Task: estimate the DD-PBE0 on HSE06 geometries result for Zn on Ga's site next to interstitial F in wurtzite GaN [P63mc] (charge -1, spin 1/2, about Cs symmetry, nucleus: Ga with 4 N at 1.94 to 1.96 Å, 1.94 Å from the atom with the most spin, mean of 2 alike) (remark: the isotropic part lacks core polarization).
Answer: isotropic hyperfine parameter a(⁶⁹Ga) -73.1 MHz and ⁶⁹Ga anisotropic hyperfine parameter b (A∥ = a + 2b) -1.70 MHz